r²SCAN+rVV10 run on MgPdF6 in P-1, #2 finished: shear modulus = 20.6 GPa, Young's modulus = 51.8 GPa
r²SCAN+U run on MnPd2O4 in I4_1/amd, #141 finished: density = 6.52 g/cm³, energy above competing phases = 226 meV/atom